Computed values

formula; space group; system; theory; remark; result
Cs3Cu8Se6; C2/m, no. 12; +1% equibiaxial strain in (001), other strain components zero; DFT (PBEsol); -; "avg. NN distance r_NN 2.589 angstrom; shortest Cu–X distance (X in the first shell) 2.351 angstrom; largest Cu–ligand distance in the first coordination shell 3.040 angstrom"
Ga3Al3N5P; P3m1, no. 156; uniaxial [1-100] strain of +1%, laterally clamped; DFT (PBE); -; "avg. NN distance r_NN 1.980 angstrom; shortest P–X distance (X in the first shell) 2.228 angstrom; largest P–ligand distance in the first coordination shell 2.397 angstrom"
Fe6PtPd; P4/mmm, no. 123; [100], [001] shear strain component = +2.4%; DFT (PBEsol); -; "avg. NN distance r_NN 2.565 angstrom; shortest Pt–X distance (X in the first shell) 2.568 angstrom; largest Pt–ligand distance in the first coordination shell 2.630 angstrom"
Co2NiAg; P3m1, no. 156; uniaxial [0001] strain of +1%, laterally clamped; DFT (PBEsol); -; "avg. NN distance r_NN 2.474 angstrom; shortest Ag–X distance (X in the first shell) 2.575 angstrom; largest Ag–ligand distance in the first coordination shell 2.767 angstrom"
Sr2RuBiO6; P4/mmm; on the lattice of Sr2RuNbO6; DFT (PBE); -; "avg. NN distance r_NN 2.127 angstrom; mean distance d_avg of the 6 nearest atoms from the Bi site 2.029 angstrom"
PbFeZr2O6; P4/mmm, no. 123; lattice fixed to that of PbCaZr2O6; DFT (PBEsol); -; "avg. NN distance r_NN 2.213 angstrom; mean distance d_avg of the 12 nearest atoms from the Fe site 2.865 angstrom"
Nb3TaO8; C222, no. 21; [100], [001] shear strain component = +2.25%; DFT (PBEsol); -; "avg. NN distance r_NN 1.981 angstrom; shortest O–X distance (X in the first shell) 1.954 angstrom; largest O–ligand distance in the first coordination shell 2.216 angstrom"
Ga4Te2SeS; -; atomically thin sheet; DFT (LDA); -; "avg. NN distance r_NN 2.442 angstrom; distance between the outermost atomic planes 5.120 angstrom; cell parameter a 3.835 angstrom; length of lattice vector b 6.585 angstrom; mean distance d_avg of the 4 nearest atoms from the Ga site 2.487 angstrom"
Ni; -; uniaxial [001] strain of +1.6%, laterally clamped; DFT (PBEsol); -; "avg. NN distance r_NN 2.448 angstrom; shortest Ni–X distance (X in the first shell) 2.448 angstrom; largest Ni–ligand distance in the first coordination shell 2.468 angstrom"
cubic ZrO2; Fm-3m; -; DFT (r2SCAN); doubtful; avg. NN distance r_NN 2.204 angstrom
Ge2SbGaTe5; P3m1, no. 156; +2.4% equibiaxial strain in (0001), other strain components zero; rev-vdW-DF2; -; "avg. NN distance r_NN 2.961 angstrom; shortest Ga–X distance (X in the first shell) 2.815 angstrom; largest Ga–ligand distance in the first coordination shell 3.155 angstrom"
ZnHgSeTe; R3m, no. 160; lattice fixed to that of CdHgSeTe; DFT (PBE); -; "avg. NN distance r_NN 2.741 angstrom; mean distance d_avg of the 4 nearest atoms from the Zn site 2.733 angstrom"
PdPtNi2; P2/m, no. 10; lattice fixed to that of CoPtNi2; DFT (PBEsol); -; "avg. NN distance r_NN 2.542 angstrom; mean distance d_avg of the 12 nearest atoms from the Pd site 2.553 angstrom"
CaTl2Si2; P4mm, no. 99; lattice fixed to that of CaIn2Si2; DFT (PBEsol); -; "avg. NN distance r_NN 2.801 angstrom; mean distance d_avg of the 10 nearest atoms from the Tl site 3.033 angstrom"
YSc7N8; P2/m, no. 10; -4.5% equibiaxial strain in (001), other strain components zero; DFT (PBEsol); -; "avg. NN distance r_NN 2.172 angstrom; shortest Y–X distance (X in the first shell) 2.255 angstrom; largest Y–ligand distance in the first coordination shell 2.268 angstrom"
WMo2ReS8; -; sheet, +1.2% biaxial strain in its plane; DFT (PBE); -; "avg. NN distance r_NN 2.404 angstrom; distance between the outermost atomic planes 3.105 angstrom; shortest Mo–X distance (X in the first shell) 2.404 angstrom; largest Mo–ligand distance in the first coordination shell 2.472 angstrom"
monoclinic Ga2O3; -; +4.5% equibiaxial strain in (001), other strain components zero; DFT (PBEsol); -; "avg. NN distance r_NN 1.904 angstrom; shortest Ga–X distance (X in the first shell) 1.865 angstrom; largest Ga–ligand distance in the first coordination shell 2.153 angstrom"
MoTe2; -; atomically thin sheet, in-plane ε_xx = ε_yy = +1%; DFT (PBE); -; "avg. NN distance r_NN 2.749 angstrom; distance between the outermost atomic planes 3.598 angstrom; shortest Mo–X distance (X in the first shell) 2.749 angstrom; largest Mo–ligand distance in the first coordination shell 2.749 angstrom"
Ba7CaZr8O24; Pm-3m, no. 221; lattice fixed to that of Sr7CaZr8O24; DFT (PBE); -; "avg. NN distance r_NN 2.254 angstrom; mean distance d_avg of the 12 nearest atoms from the Ba site 2.955 angstrom"
GaScO3; R32; on the lattice of GaAlO3; DFT (PBEsol); -; "avg. NN distance r_NN 1.891 angstrom; mean distance d_avg of the 6 nearest atoms from the Sc site 2.009 angstrom"
MgZn3O4; I-42m, no. 121; +3% equibiaxial strain in (001), other strain components zero; DFT (PBEsol); -; "avg. NN distance r_NN 2.010 angstrom; shortest O–X distance (X in the first shell) 2.009 angstrom; largest O–ligand distance in the first coordination shell 2.012 angstrom"
Ag4AsF; R-3m, no. 166; lattice fixed to that of Na4AsF; DFT (PBEsol); -; "avg. NN distance r_NN 2.657 angstrom; average distance from the Ag site to its first coordination shell 3.105 angstrom"
VNb3S4Se4; P-3m1; +2% biaxial strain in the (0001) plane, other dimensions held; PBE+D3(BJ); -; "avg. NN distance r_NN 2.504 angstrom; shortest Se–X distance (X in the first shell) 2.498 angstrom; largest Se–ligand distance in the first coordination shell 2.602 angstrom"
AlCd2; I4/mmm; -; DFT (PBEsol); doubtful; "avg. NN distance r_NN 2.716 angstrom; cell length c 8.180 angstrom"
SrFe2TiO6; R32, no. 155; lattice fixed to that of SrAl2TiO6; DFT (PBEsol); -; "avg. NN distance r_NN 1.908 angstrom; mean distance d_avg of the 6 nearest atoms from the Fe site 1.921 angstrom"
CoPtGeSi; Pmn21, no. 31; lattice fixed to that of CoNiGeSi; DFT (PBEsol); -; "avg. NN distance r_NN 2.265 angstrom; mean distance d_avg of the 10 nearest atoms from the Pt site 2.516 angstrom"
CsCl-type LaHg; Pm-3m; +3% biaxial strain in the (001) plane, other dimensions held; DFT (r2SCAN); -; "avg. NN distance r_NN 3.447 angstrom; shortest La–X distance (X in the first shell) 3.447 angstrom; largest La–ligand distance in the first coordination shell 3.447 angstrom"
Nb2O5; Pbam, no. 55; +1.5% equibiaxial strain in (010), other strain components zero; DFT (PBE); -; "avg. NN distance r_NN 1.857 angstrom; shortest Nb–X distance (X in the first shell) 1.800 angstrom; largest Nb–ligand distance in the first coordination shell 2.103 angstrom"
CdSc4Te7; P-3m1, no. 164; lattice fixed to that of GeSc4Te7; rev-vdW-DF2; -; "avg. NN distance r_NN 2.892 angstrom; mean distance d_avg of the 6 nearest atoms from the Cd site 3.008 angstrom"
BaTiO3; Amm2; +3.6% biaxial strain in the (001) plane, other dimensions held; DFT (LDA); -; "avg. NN distance r_NN 2.058 angstrom; shortest Ti–X distance (X in the first shell) 1.846 angstrom; largest Ti–ligand distance in the first coordination shell 2.187 angstrom"
Ga2OTeI2; Pmm2, no. 25; lattice fixed to that of Cr2OTeI2; r2SCAN+rVV10; -; "avg. NN distance r_NN 2.537 angstrom; average distance from the Ga site to its first coordination shell 2.486 angstrom"
Pd3AgCu2Sn2; Pm; +1.6% biaxial strain in the (001) plane, other dimensions held; DFT (PBE); -; "avg. NN distance r_NN 2.753 angstrom; shortest Cu–X distance (X in the first shell) 2.731 angstrom; largest Cu–ligand distance in the first coordination shell 3.358 angstrom"